Formula  Case  Theory  Result
intermediate in the aqueous cleavage of the Si-Si bond of SiF3-SiH2PH2 (a cluster model of phosphorus-doped silicon) by water  3 further explicit waters, in pure water, associative path; at this point: adduct  B3LYP-D4/C-PCM  Si–Si distance to the leaving group 2.347 angstrom; new Si–O bond length 1.693 angstrom; angle between the newly formed bond and the leaving-group bond 122 °
third transition state in the aqueous oxidation of the Si-Si bond of Si(OH)3-SiH2BH3⁻ (a cluster model of boron-doped silicon) by peracetic acid  3 further explicit waters, etchant at 1 mol/L, multistep oxidation; at this point: Si-O forms, Si-Si breaks, O-O breaks and 2 H transfers  B3LYP-D4/C-PCM  Si–Si distance to the leaving group 2.403 angstrom; imag. freq. (abs. value) 424 cm^-1
the second transition state in the aqueous cleavage of the Si-Si bond of SiH2(NH2)-SiH3 (a cluster model of silicon-rich nitride) by water  3 further explicit waters, in pure water, associative path; at this point: Si-Si breaks  B3LYP-D4/C-PCM  Si–Si distance to the leaving group 3.666 angstrom; imag. freq. (abs. value) 54 cm^-1
third transition state in the aqueous cleavage of the Si-Si bond of SiH(OH)-SiH2 in the ring SiH(OH)(SiH2)4 (a cluster model of amorphous silicon) by OH⁻  3 further explicit waters, etchant at 1 mol/L, associative path; at this point: H transfer  B3LYP-D4/C-PCM  Si–Si distance to the leaving group 4.068 angstrom; imag. freq. (abs. value) 1138 cm^-1
initial transition state for neutral hydrolysis of the Si-Si bond of SiH2(SiH3)-SiH3 (cluster model of Si) in water  6 further explicit waters, in pure water, direct path with no adduct; at this point: Si-O forms, Si-Si breaks and 2 H transfers  B3LYP-D4/C-PCM  Si–Si distance to the leaving group 2.836 angstrom; imag. freq. (abs. value) 79 cm^-1; d(Si–O) of the forming bond 1.752 angstrom; angle θ between the incipient bond and the bond to the leaving group (LG) 175 °
third transition state in the aqueous oxidation of the Si-Si bond of SiF3-SiF3 (a cluster model of silicon) by HO2⁻  3 further explicit waters, etchant at 1 mol/L, multistep oxidation; at this point: Si-O forms, Si-Si breaks, O-O breaks and 3 H transfers  B3LYP-D4/C-PCM  Si–Si distance to the leaving group 2.428 angstrom; imag. freq. (abs. value) 407 cm^-1
the first intermediate in the aqueous cleavage of the Si-Si bond of SiH(SiH3)(OH)-SiH3 (a cluster model of silicon) by F⁻ with NH4⁺  3 further explicit waters, etchant at 1 mol/L, its parts already together, associative path; at this point: adduct  B3LYP-D4/C-PCM  Si–Si distance to the leaving group 2.345 angstrom; new Si–F bond length 2.232 angstrom; angle between the newly formed bond and the leaving-group bond 78 °
second transition state in the aqueous oxidation of the Si-Si bond of Si(OH)3-Si(SiH3)(GeH3)2 (a cluster model of SiGe) by peracetic acid  3 further explicit waters, etchant at 1 mol/L, multistep oxidation; at this point: H transfer  B3LYP-D4/C-PCM  Si–Si distance to the leaving group 2.368 angstrom; imag. freq. (abs. value) 567 cm^-1
first intermediate (INT1) of the HF2⁻-induced Si-Si bond cleavage in Si(SiH3)F2-SiH3 (silicon cluster model) in water  4 further explicit waters, etchant at 1 mol/L, associative path; at this point: adduct  B3LYP-D4/C-PCM  Si–Si distance to the leaving group 2.354 angstrom
the second intermediate in the aqueous oxidation of the Si-Si bond of SiF3-SiH2SiH3 (a cluster model of silicon) by HO2⁻  3 further explicit waters, etchant at 1 mol/L, multistep oxidation; at this point: adduct  B3LYP-D4/C-PCM  Si–Si distance to the leaving group 2.392 angstrom
third transition state in the aqueous cleavage of the Si-Si bond of SiH(OH)-SiH2 in the ring SiH(OH)(SiH2)5 (a cluster model of amorphous silicon) by OH⁻  3 further explicit waters, etchant at 1 mol/L, associative path; at this point: H transfer  B3LYP-D4/C-PCM  Si–Si distance to the leaving group 4.140 angstrom; imag. freq. (abs. value) 1127 cm^-1
second transition state in the aqueous oxidation of the Si-Si bond of SiH(OSiH3)2-SiH3 (a cluster model of silicon's native oxide) by H2O2 with F⁻  3 further explicit waters, etchant at 1 mol/L, its parts already together, multistep oxidation; at this point: Si-O forms, Si-Si breaks and O-O breaks  B3LYP-D4/C-PCM  Si–Si distance to the leaving group 2.446 angstrom; imag. freq. (abs. value) 469 cm^-1
second transition state in the aqueous cleavage of the Si-Si bond of SiH3-SiH3 (a cluster model of silicon) by HF2⁻  1 further explicit water, etchant at 1 mol/L, associative path; at this point: Si-Si breaks and 2 H transfers  B3LYP-D4/C-PCM  Si–Si distance to the leaving group 3.556 angstrom; imag. freq. (abs. value) 1306 cm^-1
second transition state in the aqueous oxidation of the Si-Si bond of SiH(OH)-Si on an edge of a ten-atom cage cut from silicon and capped with H, as on a (100) face (a cluster model of silicon) by H2O2 with NH3  3 further explicit waters, etchant at 1 mol/L, its parts already together, multistep oxidation; at this point: Si-O forms, Si-Si breaks, O-O breaks and H transfer  B3LYP-D4/C-PCM  Si–Si distance to the leaving group 2.499 angstrom; imag. freq. (abs. value) 285 cm^-1
the second intermediate in the aqueous cleavage of the Si-Si bond of Si(SiH3)F2-SiH3 (a cluster model of silicon) by F⁻  4 further explicit waters, etchant at 1 mol/L, associative path; at this point: with the bond broken and a new group on the center  B3LYP-D4/C-PCM  Si–Si distance to the leaving group 4.030 angstrom